DFT results

Al substituting for Sc at the coincidence interface of Al3Sc(111) with Ru(0001), one antisite atom per 0.87 nm², matched at 3:13 surface cells, rotated by 16.1°, Ru strained by 2.7% and 2.7%; RPBE (remark: the same calculation in r2SCAN missed its lab check; an idealized interface, with no sites tried inside the Ru; the conductor would break within itself first); Rice–Wang change in W_sep per antisite atom for the antisite on the Ru-side fracture surface (negative if embrittling) 0.70 eV